Computed values

Q: What does r2SCAN+SOC give for a neutral vacancy on the Ga sublattice (next to 3 Pt) in hexagonal Zr2PtPdGa2 in P-6m2 (pure-element reservoirs, 36-atom supercell) (remark: doubtful: it includes the strain energy of another functional's geometry)?
A: The formation energy E_f is 2.43 eV.

Q: What does r2SCAN+rVV10 give for a nanosheet of orthorhombic InCrS3 in Cmc2_1 (layer number N = 1)?
A: The net spin moment is 0.60 μB per atom.

Task: estimate the vdW-DF-C09 result for a Ba atom occupying a La lattice site in hexagonal LaIr3Pt2 in P6/mmm (1/6 substitution) (remark: doubtful: it includes the strain energy of another functional's geometry).
Answer: substitution energy E_sub 2.12 eV

Q: What does DFT-r2SCAN give for a neutral interstitial O atom in orthorhombic Cd3HgSe2Te2 in Amm2 (pure-element reservoirs, 32-atom supercell)?
A: The formation energy E_f is -0.21 eV.

Task: estimate the DFT-PBEsol result for rhombohedral GeSi7C7Sn in R3m.
Answer: ΔHf 0.09 eV per atom

Task: estimate the DFT-r2SCAN result for tetragonal Yb2Pd5Pt in I4/mmm.
Answer: average volume per atom 16.9 A^3/atom

Task: estimate the PET-OMat-S (machine-learned potential) result for tetragonal Mn4Al3GaGe4 in I4mm.
Answer: B0 117 GPa

Q: What does DFT-PBEsol give for the orthorhombic Ba6Au2Al (100) surface in Fmmm (film thickness 11.4 Å)?
A: The electronic density of states near the Fermi level (within about 0.2 eV) is 0.978 states/eV per atom.

Q: What does DFT (LDA) give for Ni substituting for Au in SrAu4Sn in F-43m (1 in 16) (remark: doubtful: the moment doesn't fit the electron count, so bands are partly filled on this k-mesh)?
A: The total magnetic moment per cell is 0.586 μB and the largest single-site spin moment (m_max) is 0.159 μB.

Q: What does PBEsol+DMFT give for TaNbSi3C5 in P3m1?
A: The largest paramagnetic-state d-shell local moment at long times is 0.098 μB and the largest instantaneous d-electron local moment is 1.628 μB.

Q: What does DFT-PBEsol give for neutral Sn on the Pt site (5-fold site) in tetragonal Ba2Pt3AgSn4 in P-4m2 (pure-element reservoirs, 30-atom supercell)?
A: The formation energy E_f is 1.06 eV.

Task: estimate the DFT-PBEsol result for monoclinic AuZn5 in P2_1/m.
Answer: B0 100 GPa

Task: estimate the DFT-r2SCAN result for hexagonal MnNi5 in P-62m.
Answer: electronic density of states near the Fermi level (within about 0.2 eV) 0.968 states/eV per atom, electron spin polarization in an energy window around EF -68.62 % and largest single-site spin moment (m_max) 3.612 μB

Q: What does DFT-PBEsol give for Ge substituting for Al in InAlAsSb in R3m (1 in 7)?
A: The substitution energy E_sub is 1.17 eV.

Q: What does PBE0-1/3 give for a neutral Ag interstitial in KAgCl3 in C2/c (30-atom cell) (remark: doubtful: a hybrid seldom loses a moment, so this one has probably kept a false state from its start)?
A: The theoretical width of the largest electronic gap close to EF is 3.076 eV, the theoretical ε(lowest unoccupied) − ε(highest occupied) is 0.000 eV, the total magnetic moment per cell is 0.000 μB and the largest single-site spin moment (m_max) is 0.342 μB.

Q: What does DFT-PBEsol give for orthorhombic Gd2ZrO5 in Cmcm (remark: without LO-TO splitting)?
A: The ω_max(Γ) is 680 1/cm.

Task: estimate the DFT-r2SCAN result for a Ni atom occupying a Si lattice site in Mn5Si3-type Y5Si3 (1/12 substitution).
Answer: electronic density of states near the Fermi level (within about 0.4 eV) 0.643 states/eV per atom

Q: What does DFT-HSE06 give for the orthorhombic SnS (001) surface in P2_12_12_1 (film thickness 8.3 Å)?
A: The theoretical electronic band gap is 1.81 eV.
In the lab, bulk SnS (Pnma) shows a band gap of 1.1 eV.

Q: What does DFT-HSE06 give for the (11-20) surface of YPdAs in P63mc (4.3 Å film)?
A: The theoretical minimum direct band gap is 1.609 eV.

Q: What does vdW-DF2 give for a Pt atom occupying an Os lattice site in tetragonal NpOs2Si2 in I4/mmm (1/10 substitution)?
A: The electronic density of states near the Fermi level (within about 0.4 eV) is 0.985 states/eV per atom, the electron spin polarization in an energy window around EF is 48.63 %, the total magnetic moment per cell is 16.63 μB and the largest single-site spin moment (m_max) is 3.421 μB.

Task: estimate the DFT-PBEsol result for neutral Ag on the Te site (site 2 of 2) in monoclinic ScAgTe2 in P2/m (32-atom supercell).
Answer: average nearest-neighbor outward relaxation at the defect site -0.086 Å and maximum change in position of a host atom 0.820 Å

Q: What does PET-OMat-S+D3(BJ) (machine-learned potential) give for Al5P2Sb3 in R3m?
A: The average volume per atom is 25.3 A^3/atom.

Q: What does r2SCAN+D3(BJ)-ATM give for a nanosheet of WMoSSe3 (remark: doubtful)?
A: The valence band maximum below the vacuum level is 5.73 eV.

Q: What does DFT-HSE06 give for monoclinic Cs3KAg2Sb2 in Pm?
A: The ΔHf is -0.45 eV per atom.

Q: What does DFT-r2SCAN give for a neutral O interstitial in Cs2TeOF4 in Cmcm (32-atom cell)?
A: The maximum change in position of a host atom is 0.282 Å.

Task: estimate the DFT-PBEsol result for orthorhombic Ca2SiTe2Se2 in Cmmm.
Answer: B0 33 GPa

Q: What does BEEF-vdW give for the orthorhombic SrIrIn2Ga2 (001) surface in Pmma (film thickness 21.8 Å) (remark: doubtful: it includes the strain energy of another functional's geometry)?
A: The surface energy σ is 0.75 J/m^2.

Task: estimate the DFT-PBEsol result for the orthorhombic Zr2BN (001) surface in Cmcm (film thickness 4.8 Å).
Answer: surface energy σ 2.76 J/m^2

Q: What does DFT-HSE06 give for a neutral N vacancy (site 2 of 6) in Ga3AlN3P in P3m1 (48-atom cell)?
A: The electronic density of states near the Fermi level (within about 0.4 eV) is 0.083 states/eV per atom.

Task: estimate the DFT (LDA) result for monoclinic Bi2SbAs5Te6 in Pm (remark: doubtful: it relaxed to a cell whose proportions differ from the given one's by over 8%).
Answer: mixing enthalpy with respect to Pm Bi3As5Te6 and Pm Sb3As5Te6 -1.786 meV atom⁻¹

Q: What does DFT-HSE06 give for the tetragonal Pb2Sn2S3Se (110) surface in P4mm (film thickness 5.9 Å)?
A: The surface energy σ is 0.02 J/m^2.

Q: What does DFT-PBEsol give for Cd2HgSSe2 in I-4m2?
A: The average volume per atom is 27.3 A^3/atom.